When Ti3Rh5Pd [P63/mcm] is calculated with r2SCAN, the mean Bader basin volume V_Bader of Ti is 9.1 Å^3, the mean Bader basin volume V_Bader of Rh is 17.2 Å^3 and the mean Bader basin volume V_Bader of Pd is 16.5 Å^3. When C3 Yb2 [#220] is calculated with r2SCAN, the mean Bader basin volume V_Bader of Yb is 14.4 Å^3 and the mean Bader basin volume V_Bader of C is 13.0 Å^3. When Pd5 Sn7 [#107] is calculated with r2SCAN, the distance between the nearest palladium and tin atoms is 2.57 Å. When Al3O4F [Cc] is calculated with r2SCAN, the second-order elastic constant C46 is -2.0 GPa. When BiAuOS [P21] is calculated with r2SCAN, the hull distance is 83 meV per atom, the cohesive energy per atom is 3.51 eV/atom, the density is 8.76 g/cm^3 and the E_form (SOC) is -0.517 eV/atom. When Ba3 Mg7 Zn2 [#166] is calculated with r2SCAN, the mean net atomic charge of Ba from Bader analysis is 0.97 e, the mean net atomic charge of Mg from Bader analysis is 0.30 e and the mean net atomic charge of Zn from Bader analysis is -2.52 e. When Ba2 Ca1 H6 O16 P4 [#14] is calculated with HSE06, the computed band-gap energy is 7.42 eV. We ran r2SCAN on Hf1 Mn1 Pt2 [#123] and found that its interband imaginary permittivity ε″ at 3 eV is 9.8 and its interband imaginary permittivity ε″ at 5 eV is 13. When Sn3 Yb1 [#221] is calculated with r2SCAN, the Drude plasma energy ħΩ_p is 4.80 eV, the √⟨v_F²⟩ is 8.33 ×10⁵ m/s and the ρ0 × λ is 19.1 ×10⁻¹⁶ Ω m². We ran r²SCAN+U+rVV10 on F5 Mn1 [#57] and found that its ⟨μ_spin(Mn)⟩ including induced moments is 2 Bohr magnetons. When Cd4 La6 Pd13 [#229] is calculated with r2SCAN, the reflectance at a wavelength of 450 nm is 47 %, the reflectance at a wavelength of 550 nm is 51 %, the reflectance at a wavelength of 633 nm is 50 % and the reflectance at a wavelength of 650 nm is 51 %. We ran r2SCAN on C1 Cr1 V1 [#43] and found that its Drude plasma energy ħΩ_p is 2.64 eV, its √⟨v_F²⟩ is 2.23 ×10⁵ m/s, its ρ0 × λ is 16.7 ×10⁻¹⁶ Ω m², its ωp,min is 2.48 eV, its maximum plasma frequency is 2.76 eV and its resistivity scaling figure of merit ρλ for the best axis is 16.1 ×10⁻¹⁶ Ω m². We ran r2SCAN on ErPaN2Se [I4mm] and found that its in-plane electron effective mass m*ab is 1.3 m₀ and its electron effective mass along c is 3.0 m₀. When C1 N2 Zr8 [#12] is calculated with r2SCAN, the unscreened Drude plasma frequency ħω_p is 2.15 eV, the minimum Drude plasma frequency over polarization directions is 2.08 eV, the lowest bulk plasmon energy is 16.82 eV, the solar absorptance of an opaque sample is 46 %, the fraction of daylight transmitted by a 10-nm-thick film is 26 % and the width of the hyperbolic frequency range is 0.00 eV. When In3 Mn1 Na3 O8 [#166] is calculated with r²SCAN+U, the electron density-of-states effective mass is 1.8 m₀, the 300 K effective density of conduction-band states NC is 6.1e+19 cm⁻³, the energy offset of the next same-spin conduction band is 0.27 eV, the mh* is 3.8 m₀, the density-of-states mass md* for holes is 8.1 m₀ and the valence band effective density of states Nv at 300 K is 5.8e+20 cm⁻³. When LaGeSbO6 [P312] is calculated with r2SCAN, the second-order elastic constant C11 is 288 GPa, the second-order elastic constant C12 is 134 GPa, the second-order elastic constant C13 is 96.2 GPa, the second-order elastic constant C33 is 195 GPa, the second-order elastic constant C44 is 61.0 GPa and the second-order elastic constant C15 is 28.1 GPa. We ran r²SCAN+rVV10 on K5 Na1 O2 Se1 [#123] and found that its mean Bader basin volume V_Bader of K is 22.2 Å^3, its mean Bader basin volume V_Bader of Na is 14.0 Å^3, its mean Bader basin volume V_Bader of O is 26.5 Å^3 and its mean Bader basin volume V_Bader of Se is 48.5 Å^3. We ran r2SCAN on FrLiAm2O4 [Cmcm] and found that its DOS at the Fermi level (SOC included) is 0.26 per eV per atom. We ran r2SCAN on Fe3 Ge5 Y2 [#72] and found that its density is 7.08 g/cm^3. When Ag3Au4Ga4 [P-1] is calculated with r2SCAN, the volume-normalised absorption cross-section of a small spherical particle in water over 400–700 nm is 13 μm²/μm³ and the volume-normalised absorption cross-section of a small spherical particle in water over 700–1350 nm is 2.3 μm²/μm³. We ran r2SCAN on Si4 Ta1 W1 [#12] and found that its shortest Si–Si bond length is 2.62 Å, its distance between the nearest tungsten and silicon atoms is 2.63 Å and its distance between the nearest tantalum and silicon atoms is 2.66 Å. We ran r²SCAN+rVV10 on C19H13ClF2N2O2 [#2] and found that its hull distance is 313 meV per atom, its cohesive energy per atom is 5.21 eV/atom and its density is 1.57 g/cm^3. When Ga3 Hf2 [#43] is calculated with r2SCAN, the zz component of the Hf electric-field-gradient tensor in its principal axis system is -5.41 ×10²¹ V/m², the ηQ(Hf) is 0.76, the abs(CQ) for Hf is 441 MHz and the highest Hf NQR frequency is 88.7 MHz. We ran r²SCAN shifted to the HSE06 gap on As1 Li1 O6 Pu1 [#2] and found that its refractive index at 589 nm in a direction 25° from the b axis is 1.84, its n(589 nm) at 36° from c is 1.85 and its index of refraction at 47° to the a-axis for a wavelength of 589 nm is 1.90. When Cu6 Ge1 Zn5 [#10] is calculated with r2SCAN, the 4p orbital population per Ge atom (occupied states) is 3.7 and the occupied Ge 4p band center relative to the Fermi level is -4.44 eV. When O5 P1 W1 [#19] is calculated with r²SCAN+U, the hull distance is 0.0 meV per atom and the density is 5.05 g/cm^3. We ran r²SCAN+rVV10 on Br5 K3 Tl2 [#12] and found that its average volume per atom is 35.6 Å3/atom. We ran r2SCAN on C1 Sb1 Sn1 Y4 [#63] and found that its 4d orbital population per Y atom (occupied states) is 2.0, its 5s orbital population per Sn atom (occupied states) is 1.4, its occupied Sn 5s band center relative to the Fermi level is -7.70 eV, its 5p orbital population per Sn atom (occupied states) is 3.3, its occupied Sn 5p band center relative to the Fermi level is -2.19 eV and its 2p orbital population per C atom (occupied states) is 3.3. We ran r2SCAN on Ba1 Ge2 Mg4 Si1 [#123] (remark: metallic, and in good metals electrons carry most of the heat) and found that its B/G ratio is 1.17, its vl is 5.58 km/s, its transverse wave speed cT is 3.53 km/s, its average sound speed v_avg is 3.88 km/s, its Debye temperature θD is 404 K and its lower limit of lattice thermal conductivity is 0.86 W/(m·K). We ran r²SCAN+U on Co1 La2 O6 Pd1 [#14] and found that its mean Bader basin volume V_Bader of La is 17.5 Å^3, its mean Bader basin volume V_Bader of Co is 8.4 Å^3, its mean Bader basin volume V_Bader of Pd is 10.8 Å^3 and its mean Bader basin volume V_Bader of O is 11.7 Å^3. When Ga2 Ra1 Te4 [#97] is calculated with HSE06, the computed band-gap energy is 1.27 eV. We ran r2SCAN on Al1 Ba2 Ge1 Pt6 [#12] and found that its 4s orbital population per Ge atom (occupied states) is 1.4, its occupied Ge 4s band center relative to the Fermi level is -9.44 eV, its 4p orbital population per Ge atom (occupied states) is 3.0 and its occupied Ge 4p band center relative to the Fermi level is -3.81 eV.